At the WC level, CaGeN (P4/nmm) (uniaxial [001] strain of +3%) shows a theoretical Eg of 0.00 eV.
At the M06-SX level, HgMn3Se3Te (P3m1) (remark: not the ground state) shows a theoretical Eg of 1.05 eV.